Simulation summary

| Crystal | Space group | Theory | Calculated band gap [eV] |
|---|---|---|---|
| Hf1 S4 Se6 Sn4 | P3m1 | HSE06+D3(BJ) | 1.38 |